Computed values

Q: What does r2SCAN (VASP) give for Ge-site V at the (111) ESF in Ge (space group Fd-3m, no. 227) (in the q = +1 charge state) (remark: the charge may not stay on the guest)?
A: The m_V at the fault-plane nearest site is 2.10 μ_B and the μ(V) far from the fault is 2.11 μ_B.